DFT results

- Rb2SeCl4 (space group No. 123): r2SCAN shear modulus 7 GPa, Young's modulus E 18 GPa
- ZnAl2GeN4 (space group Pmn21): r2SCAN shear modulus 117 GPa, Young's modulus E 294 GPa
- InGa5N6 (space group No. 156): r2SCAN shear modulus 99 GPa, Young's modulus E 252 GPa
- Mg2AsN3 (space group No. 36): r²SCAN+rVV10 shear modulus 77 GPa, Young's modulus E 195 GPa